DFT results

formula, symmetry, system, theory, remark, result
H⁺ fragment ion production via e⁻ + HfH2F → HfHF + H⁺ + 2e⁻ in the gas phase, -, -, PBE0-D3(BJ)//ωB97X-D3(BJ), not checked against measurements; a structure keeps a stray imaginary mode, thermochemical reaction threshold ΔE(0 K) 16.80 eV
gaseous Al(NCO), -, name: (isocyanato)aluminium, ωB97M-V//ωB97X-D3(BJ), not checked against measurements, vertical ionization potential 9.41 eV; adiabatic ionisation potential (AIP) 9.19 eV
HF-mediated Si–Ge bond scission in the SiGe model cluster Si(GeH3)2F-GeH3 in water, -, "explicit solvation by 3 further H2O, 1 mol dm⁻³ etchant, by an associative mechanism", ωB97M-V/C-PCM//B3LYP-D4, this method missed its lab check; ωB97M-V's barriers for Ge and SiGe are far above those from measured etch rates, activation free energy at 25 °C (largest rise from the reactants or any earlier minimum) 92.3 kJ mol⁻¹; base-10 logarithm of the per-bond Eyring rate in s⁻¹ at 25 °C and an etchant concentration of 1 mol L⁻¹ -3.4
"TiI3/C54-TiSi2(131) (Si/Ti-terminated, axis convention a < b < c)", -, -, r2SCAN+rVV10//rev-vdW-DF2, the same calculation in rev-vdW-DF2 missed its lab check, "adsorption energy (negative values indicate binding) -4.65 eV; formation energy with Ti(s), HI(g) and H2(g) as reference states -7.47 eV"
gas-phase GeBr4 fragmenting into GeBr3 and atomic bromine, -, -, r2SCAN-D4//ωB97X-D3(BJ), not checked against measurements, bond cleavage energy at 0 K 2.99 eV
Ir(MeCp)(cod) adsorbed on Ir(111), -, "cod: 1,5-cyclooctadiene", r2SCAN+rVV10//rev-vdW-DF2, the same calculation in rev-vdW-DF2 missed its lab check on binding energies, Gibbs free energy change on adsorption (harmonic) at 200 °C and 10 Pa -0.31 eV; Gibbs free energy change on adsorption (harmonic) at 300 °C and 10 Pa -0.02 eV; Gibbs free energy change on adsorption (harmonic) at 400 °C and 10 Pa 0.27 eV
potassium–tungsten neutral-atom pair in isolation, -, "b = 0 trajectory on the lowest electronic state found, as a function of relative translational energy", scalar-relativistic MP2, not checked against measurements, minimum interatomic separation R_min in a collision at 300 eV 0.840 Å; minimum interatomic separation R_min in a collision at 1000 eV 0.605 Å
SiHI3 adsorbed on Co/Si-terminated CoSi(100), -, -, r2SCAN+rVV10//rev-vdW-DF2, "the same calculation in rev-vdW-DF2 missed its lab check on binding energies; an adsorbate has partly split; some starts fell apart, so it may be short-lived; the slab's lower magnetic state isn't used", Gibbs free energy change on adsorption (harmonic) at 200 °C and 10 Pa -1.66 eV; Gibbs free energy change on adsorption (harmonic) at 300 °C and 10 Pa -1.39 eV; Gibbs free energy change on adsorption (harmonic) at 400 °C and 10 Pa -1.12 eV
MeCHO adsorbed on bare β-Mo2N(001), -, associative (non-dissociative) adsorption at 0.69 nm⁻², rev-vdW-DF2, "the surface is metastable, as it has a lower form", shortest C-Mo bond length between adsorbate and surface 2.23 Å
amorphous InGaZnO4, -, "O atom (bonded to 1 In, 1 Ga and 2 Zn; 3.35 Å from the defect) at an O vacancy (charge +2; the missing O was bonded to 1 In and 2 Ga; nearest metals In at 2.1 Å, Ga at 2.6 Å, Ga at 2.7 Å, Ga at 2.8 Å and Zn at 3.0 Å)", r2SCAN, such values missed their lab check; a learned potential made the glass; includes a lasting rearrangement of the glass, ¹⁷O quadrupole coupling C_Q (eQV_zz/h) -3.04 MHz; asymmetry η_Q of the quadrupole coupling tensor 0.20
bare W(110) versus methylated amorphous SiO2 (SiOCH model) with 2.8 Si-CH3 per nm² and 1.4 OH per nm², -, "initial uptake of bis(ethylcyclopentadienyl)ruthenium with no inhibitor, P_prec = 10 Pa", transition-state theory on r2SCAN+rVV10 (no better than guessing on published processes), "this method missed its lab check on sticking probabilities; first steps on ideal surfaces, not a film's selectivity; one patch of a glass that a learned potential made; the slab may have a lower form; this approach missed its lab check on selectivity; uptake on SiOCH may be too high; uptake on W(110) may be too high", log10 of the ratio of the uptake rate on W(110) to that on SiOCH at 250 °C 18.6; log10 of the ratio of the uptake rate on W(110) to that on SiOCH at 350 °C 15.6
Si–O bond cleavage in SiF3-OSi(OH)3 (a cluster model of SiO2) by H2F3⁻ in aqueous solution, -, "explicit solvation by 3 further H2O, 1 mol dm⁻³ etchant, by an associative mechanism", LC-ωPBE-D3(BJ)/SMD//B3LYP-D4, this method missed its lab check, "relative Gibbs free energy of transition state 4 at 25 °C (Si–O bond cleavage and H transfer, separated reactants = 0) -14.1 kJ mol⁻¹; Gibbs energy ΔG of the post-reactive complex relative to the reactants at infinite separation (25 °C) -52.9 kJ mol⁻¹"
the Al adatom on Al/Cu-terminated D513 Cu2Al3(10-10), -, "ideal cut, lowest-energy termination", r2SCAN + transition-state theory with r2SCAN vibrations, this method missed its lab check on pure metals' adatoms; this ideal face wouldn't be stable in equilibrium, base-10 logarithm of the defect diffusion coefficient (cm²/s) across [010] at 300 °C -8.0
beta-silicon nitride, "P63/m, No. 176", "vacancy–Si defect pair (V_N–Si_N), 3-fold Si-coordinated N site (mean distance 1.73 Å) and 3-fold Si-coordinated N site (mean distance 1.74 Å), total magnetic moment 1 μB for q = +1 and 0 μB for q = 0, metastable configuration for q = 0", HSE06, such energies were too low in their lab check, "vertical optical emission energy, conduction band to defect, charge +1 before capture 2.84 eV; vertical excitation energy from the defect level to the CBM, initial charge state 0 4.68 eV; vertical PL energy, valence band hole captured by the defect at q = 0 1.09 eV; vertical optical ionization energy, hole to the valence band, initial charge state +1 2.93 eV"
exchange reaction SiH2Cl2(g) + AlI3(g) → SiHCl2I(g) + AlHI2(g), -, -, CCSD(T)//ωB97X-D3(BJ), not checked against measurements, reaction enthalpy ΔH_r (298 K) 67.6 kJ mol⁻¹
SrAlGe, P-6m2, r2SCAN structure, r2SCAN, the lattice has imaginary phonons at 295 K in one or more functionals, average Fermi velocity 6.56 ×10⁵ m/s